DFT results

crystal & symmetry & case & method & mean atomic volume [Å3/atom] \\
\hline
Ti$_8$C$_2$N$_3$ & C2/m & +0.75% biaxial strain in the (001) plane & PET-OMat-S (machine-learned potential) & 12 \\
CrCo$_2$Se$_4$ & C2/m & - & SevenNet-l3i5 (machine-learned potential) & 17 \\